Computed values

BN (F-43m), C on N's site, charge +1, C3v symmetry / HSE06 at r2SCAN's lattice (remark: the structure may be metastable in r2SCAN) / average distance between the defect C atom and 3 neighboring B atoms 1.554 Å